[PBE+SOC] B2NSb (P3m1), +2% biaxial strain in the (0001) plane: density of states at the Fermi level = 0.228 states/eV per atom